Simulation summary

## Li2TaNbO6 (R3), R3 order with 60% unlike pairs
r2SCAN+rVV10 results
remark: doubtful: it includes the strain energy of another functional's geometry
energy measured from that of the R3 ordering with an unlike-pair fraction of 70%: 108.0 meV atom⁻¹